When gallium-site hafnium in alpha-gallium sesquioxide in R-3c (charge state +1, free-carrier scattering neglected, directionally averaged) is calculated with HSE06 (partly with r²SCAN force constants) + T-matrix and Boltzmann transport (remark: the same calculation in r2SCAN missed its lab check on dopants that give free carriers; the defect's scattering is probably a little low), the phononic thermal conductivity at room temperature with 1 × 10¹⁷ defects per cubic centimeter is 14.7 W/m·K, the lattice thermal conductivity at room temperature for a defect concentration of 1 × 10¹⁸ cm⁻³ is 14.7 W/m·K, the lattice thermal conductivity κ_l (300 K, 1e19 defects/cm³) is 14.4 W/m·K, the lattice heat conductivity for 1 × 10²⁰ defects per cubic centimetre at room temperature is 12.7 W/m·K and the κ_lat(300 K) at a defect concentration of 1×10²¹ cm⁻³ is 8.06 W/m·K.
When phosphorus-site iodine in zinc blende indium monophosphide in F-43m (charge state +2, free-carrier scattering neglected) is calculated with r²SCAN + T-matrix and Boltzmann transport (remark: this method missed its lab check on dopants that give free carriers; the defect's scattering is probably a little low), the phononic thermal conductivity at room temperature with 1 × 10¹⁷ defects per cubic centimeter is 63.2 W/m·K, the lattice thermal conductivity at room temperature for a defect concentration of 1 × 10¹⁸ cm⁻³ is 56.7 W/m·K, the lattice thermal conductivity κ_l (300 K, 1e19 defects/cm³) is 37.6 W/m·K, the lattice heat conductivity for 1 × 10²⁰ defects per cubic centimetre at room temperature is 18.5 W/m·K and the κ_lat(300 K) at a defect concentration of 1×10²¹ cm⁻³ is 8.01 W/m·K.